Computed values

Calculations on ZrBa2Te4 (space group P2_1/m) with r2SCAN+rVV10 yield an average Bader charge of Ba of 1.44 e, an average Bader charge of Zr of 1.68 e and an average Bader charge of Te of -1.14 e.
With HSE, we obtain for SnCs (space group P-43n) a calculated smallest direct band-gap energy E_g,dir of 1.61 eV, a calculated band gap in the presence of spin-orbit coupling of 1.59 eV and a calculated E_g^dir (with SOC) of 1.59 eV.